Calculations on gaseous TiEt4⁻ (doublet, anion of: tetraethyltitanium) with ωB97X-D3(BJ) yield a Hirshfeld charge on Ti of 0.39 e, a Hirshfeld charge on each ethyl group of -0.35 e, a Ti Hirshfeld spin population of 0.91 and a Hirshfeld spin population on each ethyl ligand of 0.02.
Calculations on an O atom (bonded to 3 Ga; 2.43 Å from the defect) at interstitial H (charge +1; as a hydroxyl; nearest metals Ga at 2.4 Å, Ga at 2.5 Å, Ga at 2.5 Å, Ga at 2.6 Å and Ga at 3.0 Å) in non-crystalline Ga2O3 with HSE06 on r2SCAN geometries (remark: such values missed their lab check; a learned potential made the glass) yield a nuclear quadrupole coupling constant C_Q of ¹⁷O of 4.57 MHz.
Calculations on a Ga atom (bonded to 5 O; 2.83 Å from the defect) at interstitial H (charge -1; as a hydroxyl; nearest metals Ga at 2.4 Å, Zn at 2.5 Å, Zn at 2.5 Å, Ga at 2.8 Å and Ga at 3.0 Å) in a-GaZnO (Ga:Zn = 1:1) with LAK on r2SCAN geometries (remark: such values missed their lab check; a learned potential made the glass; metals trap two of the electrons) yield a ⁷¹Ga QCC (C_Q) of -15.1 MHz.
Calculations on antipolar o-ZrO2 (Pbca) with 6.25% Er cation substitution compensated by 1.56% vacancies on the O sublattice (polar-phase (111) in-plane lattice, ε∥ = +2%, this phase in its lowest-energy epitaxial orientation, single quasirandom Zr30Er2O63 supercell) with r2SCAN+rVV10 yield an effective coordination number of Er of 6.4, a d_mean(Er), bond length of 2.270 Å, an effective coordination number of Zr of 6.7, a d_mean(Zr), bond length of 2.159 Å, an effective coordination number of O of 3.4 and a d_mean(O), bond length of 2.163 Å.
Calculations on cleavage through a sheet of S on Cu sites in the (111) plane of Cu (Fm-3m) (9.04 S per nm² or 1 per 2 primitive cells of the plane, neutral cell, cut between atomic planes 2.06 Å apart) with RPBE on rescaled r2SCAN geometries (remark: not checked against measurements) yield a change in rigid work of separation per S atom relative to the pure crystal of -1.07 eV, a peak cohesive stress in unrelaxed cleavage, approximated by the stress at r2SCAN's peak-stress opening of 7.42 GPa and a relative change in peak traction compared with the pure crystal, estimated at the r2SCAN peak opening of -57.2 %.
With r2SCAN+rVV10 on rescaled r2SCAN geometries, we obtain for B trapped at a vacancy of Si in ZrSi2 (Cmcm) (the lowest of the inequivalent Si sites, B next to 2 Si) (remark: not checked against measurements) an interstitial B–vacancy binding energy without zero-point correction (positive = attractive) of 3.09 eV and an Eb(B–vacancy) for interstitial B (positive = bound, incl. r²SCAN ZPE) of 3.09 eV.
Calculations on a TiO2/ZrO2 superlattice (rutile phase, (101) stacking) (1 and 3 cation planes in turn, stress-free, space group Pc, the ideal rutile cell's axes, single domain at 0 K and fixed strain) with r2SCAN+rVV10 with PBEsol's Born charges and ε∞ (remark: this method missed its lab check; the cell is polar, so this may be a frozen ferroelectric's response; undoped rutile TiO2 comes out much too soft) yield a secant permittivity along the layer normal between ±1 MV/cm of 42.7, a field-induced polarization under 1 MV/cm applied normal to the layers, in the stiffer field sense of 3.68 μC/cm², an energy density stored under 1 MV/cm along the superlattice normal, stiffer sense of 1.84 J/cm³, a field-induced polarisation at E = 1 MV/cm out of plane, softer polarity of 3.70 μC/cm² and an energy density stored by a 1 MV/cm field perpendicular to the layers, in the softer (more polarizable) sense of 1.84 J/cm³.
Calculations on the fluorine-carbon pair (F_i–C_i) in 4H-silicon carbide (polytype 4H, total charge Q = -2, local symmetry Cs) with r²SCAN (remark: further local modes may be missing) yield a carbon–carbon bond distance in the defect centre of 1.441 Å, a mean separation of the defect's fluorine atom from 3 neighbouring silicon atoms of 1.918 Å and a total spin magnetic moment of 1 μ_B.
Calculations on a Ga atom (bonded to 4 O; 3.55 Å from the defect) at an O vacancy (charge 0; the missing O was bonded to 1 In and 2 Ga; nearest metals In at 1.5 Å, Ga at 1.8 Å, Ga at 2.5 Å, Ga at 3.0 Å and Ga at 3.6 Å) in a-InGaO (In:Ga = 1:1) with r²SCAN (remark: not checked against measurements; a learned potential made the glass; with the core hole its sign may differ) yield an initial-state Ga 1s binding energy relative to the average for gallium in the defect-free film of 0.13 eV and an initial-state Ga 1s core-level binding energy shift relative to the same atom in the defect-free structure of 0.11 eV.
With GGA-PBEsol, we obtain for a 4-atom Bi cluster on the bare RuAl(110) surface (lowest-energy 2D structure, lying flat) a minimum Bi–Bi distance within the cluster of 3.34 Å, a shortest bond length to surface Ru of 2.70 Å, a Q_Bader of the cluster of 0.26 e, a net spin magnetization of the cluster by Hirshfeld partitioning of 0.0 μ_B and a cluster adhesion energy referenced to the unrelaxed gas-phase cluster in its supported shape (positive means bound) of 11.29 eV.
Calculations on Al(N(CH3)2)3I adsorbed on Al-terminated D0₂₃-ZrAl3(110) with rev-vdW-DF2 yield a d_min(N–Al), adsorbate N to surface Al of 2.04 Å, a longest Al-N bond length in the adsorbate of 1.95 Å, a longest C-N bond length in the adsorbate of 1.49 Å and an adsorbate Al–I bond length of 2.61 Å.
Calculations on the reaction H(g) → H(surface) on Ge(111), with one H on each top Ge atom, after adsorbing 6.4 H per nm² (1.25 nm² cell) with rev-vdW-DF2//r2SCAN+rVV10 (remark: r2SCAN+rVV10 missed its lab check on metals; a rebuilt layer, which a real surface needn't reach) yield a mean energy change of the reaction on going from zero to this coverage of -2.19 eV.